DFT results

r²SCAN gives Ti5Sb3S (P6_3/mcm) a Ti 3d PDOS at EF (states/eV/Ti atom) of 1.02, a Sb 5s PDOS at EF (states/eV/Sb atom) of 0.010, a Sb 5p PDOS at EF (states/eV/Sb atom) of 0.080 and a S 3p PDOS at EF (states/eV/S atom) of 0.091.
r²SCAN predicts that YCoGe2 (Cmcm) has an Y 4d PDOS at EF (states/eV/Y atom) of 0.45, a Co 3d PDOS at EF (states/eV/Co atom) of 0.72, a Ge 4s PDOS at EF (states/eV/Ge atom) of 0.030 and a Ge 4p PDOS at EF (states/eV/Ge atom) of 0.20.
r²SCAN gives Y3MgPd3 (Cmcm) an Y 4d PDOS at EF (states/eV/Y atom) of 0.90 and a Pd 4d PDOS at EF (states/eV/Pd atom) of 0.16.
r²SCAN+rVV10 gives AgIn12Bi6 (R-3) an Ag 4d PDOS at EF (states/eV/Ag atom) of 0.080, an In 5s PDOS at EF (states/eV/In atom) of 0.14, an In 5p PDOS at EF (states/eV/In atom) of 0.25, a Bi 6s PDOS at EF (states/eV/Bi atom) of 0.034 and a Bi 6p PDOS at EF (states/eV/Bi atom) of 0.51.
r²SCAN gives LaPd4Al8 (I4/mmm) a La 5d PDOS at EF (states/eV/La atom) of 0.69, a La 4f PDOS at EF (states/eV/La atom) of 0.070, a Pd 4d PDOS at EF (states/eV/Pd atom) of 0.22 and an Al 3p PDOS at EF (states/eV/Al atom) of 0.21.
r²SCAN gives BaCu4Ga2 (I4/mcm) a Ba 5d PDOS at EF (states/eV/Ba atom) of 0.67, a Cu 3d PDOS at EF (states/eV/Cu atom) of 0.15, a Ga 4s PDOS at EF (states/eV/Ga atom) of 0.054 and a Ga 4p PDOS at EF (states/eV/Ga atom) of 0.78.
r²SCAN gives Ag2P3O9 (P6_3/mcm) an Ag 4d PDOS at EF (states/eV/Ag atom) of 0.89, a P 3p PDOS at EF (states/eV/P atom) of 0.019 and an O 2p PDOS at EF (states/eV/O atom) of 0.12.
r²SCAN predicts that Ba4SrAl6 (P-6m2) has a Ba 5d PDOS at EF (states/eV/Ba atom) of 0.62, a Sr 4d PDOS at EF (states/eV/Sr atom) of 0.84 and an Al 3p PDOS at EF (states/eV/Al atom) of 0.74.
r²SCAN predicts that CaPd3Bi2 (C2/m) has a Ca 3d PDOS at EF (states/eV/Ca atom) of 0.25, a Pd 4d PDOS at EF (states/eV/Pd atom) of 0.26, a Bi 6s PDOS at EF (states/eV/Bi atom) of 0.044 and a Bi 6p PDOS at EF (states/eV/Bi atom) of 0.52.
r²SCAN predicts that W2CrB2 (P4/mbm) has a W 5d PDOS at EF (states/eV/W atom) of 0.50, a Cr 3d PDOS at EF (states/eV/Cr atom) of 1.16 and a B 2p PDOS at EF (states/eV/B atom) of 0.070.
r²SCAN predicts that La5YAl6 (Immm) has a La 5d PDOS at EF (states/eV/La atom) of 0.35, a La 4f PDOS at EF (states/eV/La atom) of 0.060, an Y 4d PDOS at EF (states/eV/Y atom) of 0.29 and an Al 3p PDOS at EF (states/eV/Al atom) of 0.16.
r²SCAN gives Ba3Zn8Ga3 (C2/m) a Ba 5d PDOS at EF (states/eV/Ba atom) of 0.74, a Zn 3d PDOS at EF (states/eV/Zn atom) of 0.008, a Ga 4s PDOS at EF (states/eV/Ga atom) of 0.028 and a Ga 4p PDOS at EF (states/eV/Ga atom) of 0.46.